According to r2SCAN on HSE06 geometries, Li(Al)-Sc(Al) in AlN (aluminium nitride) (charge 0, spin 1, about Cs symmetry, nucleus: Al with 4 N at 1.87 to 1.91 Å, 1.91 Å from the atom with the most spin, mean of 2 alike) has a ²⁷Al quadrupolar coupling constant of 5.33 MHz and a Voronoi atomic spin population ρ of 0.000 electrons. According to r2SCAN on HSE06 geometries, a vacancy of Al next to interstitial H in theta-Al2O3 [C2/m] (charge -1, spin 1/2, on the Al site with 4 O at a mean 1.77 Å, about Cs symmetry, nucleus: Al with 4 O at 1.73 to 1.79 Å, 3.19 Å from the atom with the most spin) (remark: the sign means little, as η is near 1) has a ²⁷Al quadrupolar coupling constant of -4.95 MHz.